DFT results

With HSE06, we obtain for a (0 0 1)-oriented surface of Be2SnSiP4 (space group I-4, No. 82) (outermost layer a half-occupied layer of BeSn, subsurface 2 P, from the bulk band edges) an ionization energy of 5.23 eV.
Calculations on Al on Si's site next to O on C's site in 3C-SiC (space group F-43m) with HSE06 (remark: Al_Si(0) may not be converged) yield a binding energy (positive if they attract) (Fermi level at the valence band's top) of 1.57 eV and a binding energy (positive if they attract) (between neutral defects) of 3.44 eV.
With r²SCAN, we obtain for a (1 3 0)-oriented surface of Hf3ZnN (space group Cmcm, No. 63) (outermost layer Zn, subsurface 3 Hf) a work function of 3.91 eV.
With r2SCAN with HSE06 band edges, we obtain for a vacancy on the Al sublattice (V_Al) in rhombohedral LaAlO3 (space group R-3c, No. 167) (remark: further charges may be stable) a transition level above valence band (+3/+1) of 0.47 eV, a transition level below conduction band (+3/+1) of 4.84 eV, a transition level above valence band (+1/-2) of 1.04 eV, a transition level below conduction band (+1/-2) of 4.27 eV, a transition level above valence band (-2/-3) of 1.14 eV and a transition level below conduction band (-2/-3) of 4.17 eV.